Simulation summary

Calculations on TlPaCl6 in R-3 with r2SCAN+rVV10 yield an electron density-of-states effective mass of 40 m₀, an effective conduction band density of states (300 K) of 6.4e+21 cm⁻³, an energy difference between the first and second conduction bands of 0.25 eV, a valence-band hole effective mass of 3.5 m₀, a DOS effective mass m*_DOS (holes) of 5.5 m₀ and an effective density of states for holes at T = 300 K of 3.3e+20 cm⁻³.